Calculated properties

| formula | symmetry | method | result |
|---|---|---|---|
| Cs3Sr2NpO6 | C2/m | r2SCAN shifted to the HSE06 gap | RI at 589 nm (16° from the c axis) 1.86; RI at 589 nm (vibration direction 33° from a) 1.89; refractive index for 589 nm light polarised parallel to the b-axis 1.90 |
| PuTl$_4$S$_4$ | C2/m | r2SCAN+rVV10 shifted to the HSE06 gap | refractive index for 589 nm light polarised parallel to the b-axis 3.06; RI at 589 nm (21° from the c axis) 3.21; RI at 589 nm (vibration direction 11° from a) 3.24 |